DFT results

crystal & space group & case & functional & remark & result \\
\hline
unpassivated Cu(100) surface & - & reaction MoCl5 → MoCl4* + Cl* (dissociative adsorption), 1.01 nm² cell & r2SCAN+rVV10 & the saddle may be that of another motion & Bader charge of the reacting Cu atom at the transition state 0.05 e; Bader charge of the reacting Mo atom at the transition state 1.42 e; Bader charge of the reacting Cl atom at the transition state -0.55 e \\
($\bar{1}$11) surface of monoclinic HfO$_{2}$, hydroxylated with 2.3 terminal and 2.3 bridging OH groups per nm², after exchange of OH for F at 3.1 per nm² & - & recoil ejection of HfF2 from the surface, kick along the outward normal to the group HfF2 as a whole with ligands that it shared with its neighbours, which has 5 Hf-O and 1 F-Hf bonds to the surface and whose Hf lies 1.85 Å below the highest atom, 1.31 nm² cell at 0 K, one trajectory after a recoil of 17.37 eV, the departing fragment being the kicked atoms with any ligands that hung on them, less any that have broken away & r2SCAN molecular dynamics & may be off, as the trajectory didn't conserve energy well & local magnetic moment of the ejected fragment (atomic spheres) at 155.8 fs 0.00 μ_B; local magnetic moment of the ejected fragment (atomic spheres) at 205.3 fs 0.00 μ_B; local magnetic moment of the ejected fragment (atomic spheres) at 263.8 fs 0.00 μ_B \\
amorphous Ga-Zn oxide (Ga:Zn = 2:1) & - & Ga atom (neighbours O at 1.84, 1.90 and 1.91 Å; H at 1.62 Å; nearest metal Ga at 2.86 Å; 1.62 Å from the defect) at an O vacancy holding one H (charge 0; as H on metal; the missing O was bonded to 2 Ga and 1 Zn; nearest metals Ga at 1.7 Å, Ga at 1.9 Å, Zn at 2.0 Å, Zn at 3.1 Å and Ga at 3.3 Å) & HSE06 on r2SCAN geometries & a learned potential made the glass; it may ionize in a larger cell; this form is never the stable one in HSE06 & spin-up minus spin-down s-electron count in the atomic PAW sphere -0.005 electrons; p spin population ρ$_{p}$ inside the atom's PAW sphere 0.004 electrons; d-projected spin population within the atomic PAW sphere 0.012 electrons \\
slab of Ge(111) whose top-layer atoms are each capped with one H & - & etch step (*Ge)GeHCl2 → *GeCl + GeHCl(g) (GeHCl leaving), 1.25 nm² cell & transition-state theory on r2SCAN+rVV10 & this method missed its lab check on barriers; a lower path may exist; the products lie above the transition state; the saddle may be that of another motion & log (base 10) of the elementary rate constant for barrier crossing, in 1/s, at a temperature of 25 °C -9.6; log (base 10) of the elementary rate constant for barrier crossing, in 1/s, at a temperature of 250 °C 0.5; log (base 10) of the elementary rate constant for barrier crossing, in 1/s, at a temperature of 600 °C 5.9 \\
β-Si$_{3}$N$_{4}$(0001) with NH$_{2}$ and NH coverages of 6.0 and 6.0 nm⁻² & - & band of the symmetric N-H stretch of weakly hydrogen-bonded NH2 bonded to Hf and Si (2 modes per cell) at the reacting site after the step N-H* + N-HfCl3* → (N)2HfCl2* + HCl (earlier: HfCl4 binds at N-H and loses Cl as HCl), 1.5 nm² cell & PBEsol & such values missed their lab check in r2SCAN+rVV10; another conformer than in r2SCAN+rVV10; the product may have lower forms & intensity-weighted average harmonic wavenumber 3216 cm^-1 \\
corundum (aluminium oxide) & - & Pt incorporated on the Al sublattice ($\mathrm{Pt_{Al}}$), net spin 1 μB at charge -2 and 0 μB at charge -3 & DD-r2SCAN & one charge is never the lowest (negative U); such values missed their lab check & reorganization energy in charge state -2, from the optimized geometry of charge state -3 1.69 eV; electron–phonon coupling strength (Huang–Rhys factor) in charge state -2, from the geometry of charge state -3 69; effective vibrational quantum ħΩ at charge -2 along the generalized coordinate Q between charge states -2 and -3 20 meV; reorganization energy in charge state -3, from the optimized geometry of charge state -2 1.75 eV; electron–phonon coupling strength (Huang–Rhys factor) in charge state -3, from the geometry of charge state -2 59; effective vibrational quantum ħΩ at charge -3 along the generalized coordinate Q between charge states -2 and -3 24 meV \\
3C-SiC & F-43m & interstitial Si, net spin 1 μB at charge +3 and 2 μB at charge +2 & HISS & the spin is unsure; depends on the cell's size; such values missed their lab check & reorganization energy in charge state +3, from the optimized geometry of charge state +2 0.14 eV; electron–phonon coupling strength (Huang–Rhys factor) in charge state +3, from the geometry of charge state +2 1.6; effective vibrational quantum ħΩ at charge +3 along the generalized coordinate Q between charge states +3 and +2 65 meV; reorganization energy in charge state +2, from the optimized geometry of charge state +3 0.13 eV; electron–phonon coupling strength (Huang–Rhys factor) in charge state +2, from the geometry of charge state +3 1.5; effective vibrational quantum ħΩ at charge +2 along the generalized coordinate Q between charge states +3 and +2 56 meV \\
fluorinated ($\bar{1}$11) surface of monoclinic HfO$_{2}$ with 18.3 F atoms per nm² & - & reaction Hf(CH3COO)2* + 2 F* → Hf vacancy + HfF2(CH3COO)2(g) at a top Hf atom (originally bonded to 6 F; already out on the surface, 6.3 Å from its lattice site), in a rebuilt form of the surface, 1.31 nm² cell & rev-vdW-DF2//r2SCAN+rVV10 & not checked against measurements; the surface has many rebuilt forms, and lower ones may exist; the surface is metastable, as it has a lower form & etch product desorption energy 2.84 eV \\